DFT results

DFT-r2SCAN gives an O atom (bonded to 1 Ga and 3 Zn at 1.93 to 2.16 Å) in Ga-Zn-O in the amorphous phase (Ga:Zn at. ratio 1:5) (undefected host, quenched structure no. 6) (remark: such values missed their lab check; a learned potential made the glass; the sign means little, as η is near 1) an electric quadrupole coupling constant C_Q of the O-17 nucleus of 4.01 MHz and a quadrupolar asymmetry parameter ηQ of 0.90.
HSE06 on r²SCAN geometries gives a Ga atom (bonded to 4 O; 2.94 Å from the defect) at an O vacancy holding two H (charge +2; as one H on metal and a hydroxyl; the missing O was bonded to 3 Ga; nearest metals Ga at 1.8 Å, Ga at 1.9 Å, Ga at 2.3 Å, Ga at 3.0 Å and Ga at 3.7 Å) in non-crystalline Ga2O3 (remark: such values missed their lab check; a learned potential made the glass) a nuclear quadrupole coupling constant C_Q of ⁷¹Ga of -12.8 MHz.
transition-state theory on rev-vdW-DF2 predicts that a C adatom on bare NiAl(110) (remark: the same calculation in r2SCAN+rVV10 missed its lab check on barriers; the prefactor is assumed, and may be tenfold off) has a hopping rate per path in the easiest direction at 25 °C of 5.4e-17 s⁻¹, a hopping rate per path in the easiest direction at 100 °C of 4.7e-11 s⁻¹, a hopping rate per path in the easiest direction at 250 °C of 0.00030 s⁻¹ and a hopping rate per path in the easiest direction at 400 °C of 1.9 s⁻¹.
rev-vdW-DF2 gives a 4-atom Zn cluster on monolayer h-BN (lowest form found, unreacted with the surface) (remark: the same calculation in r2SCAN+rVV10 missed its lab check) a cluster binding energy per atom vs. separated adatoms on the surface (positive = bound) of 0.14 eV, an energy required to detach a single atom from the cluster onto the bare surface as an isolated adatom of 0.38 eV, a ΔE per atom relative to bulk metal of 0.84 eV, an E_bind per atom, free-atom reference (positive = stable) of 0.26 eV and a binding energy relative to separate adsorbed clusters of 2 and 2 atoms (positive if bound) of 0.50 eV.